First-principles data

carbon dangling bond with three silicon back bonds near the interface between SiO2 and the polar surfaces of 4H-SiC, 0.8 Å into the 4H-SiC from interface 2, the C face, (000-1), of 4H-SiC against SiO2, total charge 0, reaction: C-F → bare C + F in a nearby bond
functional: HSE06 + transition-state theory with a kT/h prefactor
remark: one path at one site in one model; a lower spin state wasn't relaxed; not checked against measurements
log₁₀ of the forward reaction rate constant, s⁻¹, at 125 °C: -47.1
log₁₀ of the forward reaction rate constant, s⁻¹, at 400 °C: -22.3